Computed values

Crystal	Case	Functional	Remark	C_Q (e²qQ/h) of ¹¹⁵In [MHz]
amorphous phase of In-Ga-Zn-O with 4:1:1 cation stoichiometry	In atom (bonded to 6 O at 2.08 to 2.30 Å), sample 7, generated by quenching, no defect introduced	r2SCAN with semicore states	such values missed their lab check, which had only other elements; a learned potential made the glass	143